Simulation summary

Calculations on CaO$_7$Ti$_3$ in Pnma, #62 with r²SCAN+rVV10 yield a bulk elastic modulus of 42 GPa.

Calculations on CuGeSc in P$\bar{6}$2m, #189 with DFT (r2SCAN) yield a spectral bandwidth of optical hyperbolicity of 0.00 eV, a chroma C* of 2, a CIE 1976 lightness (L*) of 75, a CIELAB a* of 0.00, a b* component in CIE L*a*b* color space of 2 and a minimum plasma frequency over polarization directions of 1.46 eV.

Calculations on MgRu$_2$Sc$_3$ in P4/mmm, #123 with anisotropic Eliashberg theory in r²SCAN yield a superconducting transition temperature from anisotropic Eliashberg theory in r2SCAN, including any correction for spin-orbit coupling of 0.0 K.

With Boltzmann equation in r²SCAN, we obtain for cubic gallium(III) phosphide (temperature: 300, grain: 1) a BTE-calculated mean phonon thermal conductivity κ$_{ph}$ at 300 K using the r²SCAN functional of 101.93 W/m·K, a smallest principal value of the lattice thermal conductivity tensor at 300 K from the Boltzmann transport equation with r²SCAN of 101.93 W/m·K, a lattice thermal conductivity anisotropy ratio κ$_{max}$/κ$_{min}$ at 300 K (BTE, r2SCAN) of 1.00, a mean relative phonon linewidth at 300 K (BTE, r2SCAN) of 0.59 %, a wave-like tunneling fraction of the lattice thermal conductivity at 300 K from the Boltzmann transport equation with r2SCAN of 0.40 % and an average lattice thermal conductivity at 300 K for a grain size of 1 nm (BTE, r2SCAN) of 0.770 W/m·K. In experiments on GaP (F-43m), the thermal conductivity is 75.2 W/(m K) (300 K).

With r²SCAN+rVV10, we obtain for GaPSi in Imm2, #44 a calculated direct band gap of 1.73 eV.

Calculations on the (0001) surface of ilmenite-type MgSnO3 in R-3 with r²SCAN+rVV10 yield an IP of 6.21 eV.

With an independent-particle absorption spectrum (r²SCAN, shifted to r²SCAN+rVV10's gap), we obtain for LiInSe$_2$ (LISe) in Pna2$_1$, #33 a calculated absorption onset relative to the band gap of 0.05 eV.

With r²SCANh, we obtain for O$_{11}$Te$_4$Y$_2$ in C2/c, #15 a low-frequency dielectric constant of 21.2.